Computed values

We ran r2SCAN meta-GGA on Sn₂Ba₃O₇ [Cmmm, #65] (remark: without LO-TO splitting) and found that its top zone-centre optical mode is 683 cm⁻¹.
We ran HSEsol on PdHfAg [P4/nmm, #129] and found that its volume per atom is 17.5 Å3/atom.
We ran DFT (PBEsol) on In5Al2P4As3 [R3m] (+1.6% biaxial strain in the (0001) plane) and found that its volume per atom is 25.6 Å3/atom.
When RuNb₂ [P3̄m1, #164] is calculated with PET-OMAD-S (machine-learned potential), the volume per atom is 16.0 Å3/atom.
When Ge₂NiH₆ [P3̄m1, #164] is calculated with r²SCAN+SOC, the calculated VBM–CBM gap is 0.00 eV.
We ran SCAN on CuRh₂ [I4/mmm, #139] and found that its volume per atom is 12.9 Å3/atom.
When InCu₂Sb₂ [P3̄m1, #164] is calculated with HSE06 hybrid DFT, the lowest optical-branch frequency at the BZ center (negative for an imaginary mode) is 74.56 cm⁻¹.
We ran DFT (PBEsol) on Ni₆ZnTi [Cmmm, #65] (constrained to the ZrTiNi₆ lattice) and found that its DOS near EF (about ±0.2 eV) is 1.322 states/eV per atom, its spin polarisation in the vicinity of the Fermi level is -28.59 % and its highest spin magnetic moment among all atomic sites is 0.204 μB.
We ran r2SCAN meta-GGA on PdAl [P213] (+2% biaxial strain in the (001) plane, other dimensions held) and found that its average distance from each atom to its closest neighbor is 2.585 angstrom, its shortest Al–neighbor distance in the first coordination shell is 2.585 angstrom and its longest Al–X distance (X = first-shell neighbor) is 2.707 angstrom.
When SnPdYLi [F4̄3m, #216] is calculated with BEEF-vdW (remark: without LO-TO splitting), the top zone-centre optical mode is 232 cm⁻¹.
We ran r2SCAN meta-GGA on Zn₂RuY₃ [P4/mmm, #123] and found that its DOS near EF (about ±0.2 eV) is 0.725 states/eV per atom, its direction-averaged Drude plasma frequency is 4.755 eV, its basal-plane Drude plasma energy ħω_p is 4.916 eV, its unscreened plasma frequency along c is 4.415 eV, its bulk resistivity × MFP, directional mean is 11.33 10⁻¹⁶ Ω m² and its resistivity–mean free path product in the basal plane is 10.48 10⁻¹⁶ Ω m².
We ran r2SCAN meta-GGA on chalcopyrite MgSiP₂ [I4̄2d, #122] (applied [100]–[001] shear of +0.75%) (remark: without LO-TO splitting) and found that its top zone-centre optical mode is 481 cm⁻¹.